MgZn$_{4}$TeO$_{8}$ [P4$_{3}$2$_{1}$2, no. 96]
functional: HSE06
net magnetization: 0.00 μB per atom

Pd$_{5}$Au$_{2}$Hg$_{2}$Sb [Cmmm, no. 65]
functional: r2SCAN
net magnetization: 0.00 μB per atom